[DFT (LDA)] triclinic SrAu11Cu (P-1, triclinic), neutral interstitial H (H_i), 26-atom supercell: density of states within about 0.4 eV of the Fermi level = 0.256 states/eV per atom
[DFT-HSE06] Ti (C2/m): density of states within about 0.4 eV of the Fermi level = 0.754 states/eV per atom